Crystal & Symmetry & Method & Formation energy per atom [eV per atom] \\
\hline
AgAsTeO$_6$ & P312, trigonal & r2SCAN meta-GGA & -0.99 \\
K$_4$Tc$_2$NCl$_9$ & P4/mmm, tetragonal & r2SCAN meta-GGA & -1.60 \\
PbVF$_7$ & Pm, monoclinic & r²SCAN+U & -2.72 \\
LaTaO4 & Cmcm & r2SCAN meta-GGA & -3.48 \\
CeMgF$_6$ & P2$_1$/c, monoclinic & r²SCAN+U & -3.89 \\
CeCoB$_4$ & Cmmm, orthorhombic & DFT (PBE) & -0.53 \\
TiNiSi & R3m, rhombohedral & r2SCAN meta-GGA & -0.81 \\
N2S5O6 & P1 & r²SCAN+D4 & -0.47 \\
Ca$_3$Lu$_4$O$_9$ & C2/m, monoclinic & r2SCAN meta-GGA & -3.58 \\
Na$_4$OsO$_5$ & I4/m, tetragonal & r2SCAN meta-GGA & -1.53 \\
Fe$_5$SiB$_2$ & I4/mcm, tetragonal & r2SCAN meta-GGA & -0.27 \\
PdRhO$_4$ & P2/m, monoclinic & r2SCAN meta-GGA & -0.69 \\
Pd$_2$SeCl$_2$ & Imm2, orthorhombic & r²SCAN+rVV10 & -0.47 \\
Ca$_2$AlSbO$_6$ & P2$_1$/c, monoclinic & r2SCAN meta-GGA & -2.80 \\
BaAlH$_5$ & Pna2$_1$, orthorhombic & r2SCAN meta-GGA & -0.44 \\
Cs2PbSn & Pnn2 & r²SCAN+rVV10 & -0.30 \\